Calculated properties

NaZnP (P4/nmm, No. 129) by r²SCAN+rVV10 → density ρ 3.60 g/cc, signed distance to the hull of all other phases (positive above) 13 meV atom⁻¹, cohesive energy of the solid 2.64 eV atom⁻¹
Cu₃VTe₃S (R3m, No. 160) by r²SCAN → density ρ 5.65 g/cc, signed distance to the hull of all other phases (positive above) 2 meV atom⁻¹, cohesive energy of the solid 3.67 eV atom⁻¹
Sr₂GaAlSi₂ (Pmm2, No. 25) by r²SCAN → density ρ 3.72 g/cc, signed distance to the hull of all other phases (positive above) 1 meV atom⁻¹, cohesive energy of the solid 3.73 eV atom⁻¹, electronic density of states at the Fermi level N(EF) 0.36 per eV per atom
YRh₂B₆ (Immm, No. 71) by r²SCAN → density ρ 6.62 g/cc, signed distance to the hull of all other phases (positive above) 139 meV atom⁻¹, cohesive energy of the solid 6.22 eV atom⁻¹, electronic density of states at the Fermi level N(EF) 0.21 per eV per atom
NaGe2N3 (Imm2) by r²SCAN → density ρ 4.77 g/cc, signed distance to the hull of all other phases (positive above) 75 meV atom⁻¹, cohesive energy of the solid 4.13 eV atom⁻¹
K₂ZnSnSe₄ (I4̄, No. 82) by r²SCAN → density ρ 3.91 g/cc, cohesive energy of the solid 3.06 eV atom⁻¹
RbLaS₂ (R3̄m, No. 166) by r²SCAN+rVV10 → density ρ 3.95 g/cc, signed distance to the hull of all other phases (positive above) -144 meV atom⁻¹, cohesive energy of the solid 4.99 eV atom⁻¹
MgHg₂ZnS₄ (P222₁, No. 17) by r²SCAN → density ρ 5.48 g/cc, signed distance to the hull of all other phases (positive above) 39 meV atom⁻¹, cohesive energy of the solid 2.74 eV atom⁻¹
SrHg₂Ge₂ (I4/mmm, No. 139) by r²SCAN → density ρ 8.56 g/cc, signed distance to the hull of all other phases (positive above) 83 meV atom⁻¹, cohesive energy of the solid 2.38 eV atom⁻¹, electronic density of states at the Fermi level N(EF) 0.17 per eV per atom
(NO₂)PF₆ (C2/m, No. 12) by optB86b-vdW → density ρ 2.59 g/cc, signed distance to the hull of all other phases (positive above) -69 meV atom⁻¹
AgPb2CdO6 (Cmmm) by r²SCAN → density ρ 8.51 g/cc, cohesive energy of the solid 3.53 eV atom⁻¹, electronic density of states at the Fermi level N(EF) 0.125 per eV per atom
Na4CdAs2 (R-3m) by r²SCAN+rVV10 → density ρ 3.02 g/cc, signed distance to the hull of all other phases (positive above) 34 meV atom⁻¹, cohesive energy of the solid 2.20 eV atom⁻¹